Simulation summary

[TASK on r2SCAN+rVV10 geometries] hexagonal 2H-WSe₂ (P63/mmc) with Se sites 2.08% occupied by Br (6.7×10²⁰ dopants/cm³), bulk layered crystal, periodic array of neutral dopants, at the undoped r2SCAN+rVV10 lattice, no spin-orbit coupling (remark: not checked against measurements): Fermi level position above the conduction band edge of the undoped host in the rigid-band approximation (RBA) at the same electron count = 0.131 eV, DOS at the Fermi level in the rigid-band approximation (undoped host, same electron density) = 1.1e+22 per eV per cm³